{"formula": "amorphous SiO2 of ordinary density, built by bond switching", "case": "one H2 molecule, at one cell's bottleneck, centred 2.53 Å from the nearest atom of the undisturbed glass, closest contact H to O 2.58 Å", "xc": "rev-vdW-DF2 on r²SCAN+rVV10 geometries", "remark": "the same calculation in r2SCAN+rVV10 missed its lab check on average over such films; the glass is a bond-switching model", "bottleneck energy of the easiest permeation path through the glass, relative to the permeant in vacuum [eV]": 0.08, "diffusion barrier (highest point on the lowest-barrier path through the glass, relative to the lowest-energy site) [eV]": 0.22}